Calculated properties

Q: What does r²SCAN+rVV10 give for a polar o-phase (Pca21) ZrO2 (111) film with 8 layers of metal ions and vacuum on both sides (polar axis c, bare) (remark: not checked against measurements; includes the effect of the field from its faces' net charge)?
A: The surface excess energy per unit area relative to the parent crystal, averaged over both sides is 1.681 J/m^2 and the excess energy over the monoclinic bulk crystal (space group P21/c) is 334.8 meV per cation.

Task: estimate the r²SCAN on r²SCAN+rVV10 geometries result for a polar o-phase (Pca21) HfO2 (001) film with 6 layers of metal ions and vacuum on both sides (polar axis c, with 1 × (O replaced by NH) on each face per 26 Å² cell, faces named by its polarization as cut) (remark: not checked against measurements; the film left that phase as it relaxed, and what it became depends on the search).
Answer: surface excess energy per unit area, averaged over the top and bottom surfaces and referenced to the crystal and free NH3 and H2O at 0 K 2.260 J/m^2 and E_form referenced to monoclinic P21/c bulk and free molecular NH3 and H2O at 0 K 677.5 meV per cation

Task: estimate the one-shot HSE06 on r²SCAN+rVV10 orbitals and geometries result for a T-phase (P42/nmc) Hf0.5Zr0.5O2 (001) film with 6 layers of metal ions and vacuum on both sides (indexed on a 3.6 × 3.6 × 5.2 Å cell, Hf and Zr in alternate planes, with 1 HCl taken up on each face per 26 Å² cell) (remark: not checked against measurements; the film left that phase as it relaxed, and what it became depends on the search).
Answer: surface excess energy per unit area relative to the parent crystal and gaseous HCl at 0 K, averaged over both sides 0.103 J/m^2, formation energy relative to monoclinic P21/c bulk and gas-phase HCl at 0 K 153.1 meV per cation and adsorption energy per HCl relative to the bare film (negative if favorable) -1.911 eV